First-principles data

## MgHgTe2 (I-42d)
r2SCAN and r2SCAN+rVV10 results
highest polar LO phonon frequency: 269 cm⁻¹